Calculated properties

When the homogeneous gas-phase protolytic reaction between IrF6 and PH3 producing Ir(PH2)F5 and HF is calculated with transition-state theory with Eckart tunneling on ωB97M-V//ωB97X-D3(BJ) (remark: this method missed its lab check on rates; needs a change of spin, so may be far slower; a path in another spin may be far faster; strong spin-orbit coupling is left out), the log10 of the reaction probability per collision (100 °C, quartet path, high-pressure limit) is -3.0, the log10 of the reaction probability per collision (200 °C, quartet path, high-pressure limit) is -2.6, the log10 of the reaction probability per collision (300 °C, quartet path, high-pressure limit) is -2.4 and the log10 of the reaction probability per collision (400 °C, quartet path, high-pressure limit) is -2.2. When the abstraction reaction SiH3N(CH3)2 + CF3 → SiH3N(CH2)(CH3) + CHF3 in the gas phase is calculated with transition-state theory with Eckart tunneling on ωB97M-V//ωB97X-D3(BJ), the log10 of the reaction probability per collision (100 °C, high-pressure limit) is -6.2, the log10 of the reaction probability per collision (200 °C, high-pressure limit) is -6.0, the log10 of the reaction probability per collision (300 °C, high-pressure limit) is -5.7 and the log10 of the reaction probability per collision (400 °C, high-pressure limit) is -5.6.